First-principles data

r2SCAN gives LiTlOs₂O₈ in C2/m an average Bader charge of Li of 0.92 e, an average Bader charge of Tl of 0.91 e, an average Bader charge of Os of 2.59 e and an average Bader charge of O of -0.88 e.

r2SCAN gives CaPt₂Al₃ in C2/m an average Bader charge of Ca of 1.44 e, an average Bader charge of Pt of -3.44 e and an average Bader charge of Al of 1.81 e.